At the rev-vdW-DF2 level, TaMoS2Se2 [P-6m2] shows an electronic DOS in a window of about ±0.2 eV centered on the Fermi energy of 0.452 states/eV per atom, a Hill-averaged shear modulus G$_H$ of 31.60 GPa, a VRH-averaged elastic modulus E of 79.36 GPa, a second-order elastic constant C$_{11}$ of 188.1 GPa, a second-order elastic constant C$_{12}$ of 51.92 GPa and a second-order elastic constant C$_{13}$ of 12.40 GPa.